Simulation summary

When AsS (P63mc) is calculated with PBEsol+D3(BJ) (remark: doubtful: it includes the strain energy of another functional's geometry), the ΔE (vs. C2/c phase) is 424.5 meV per atom.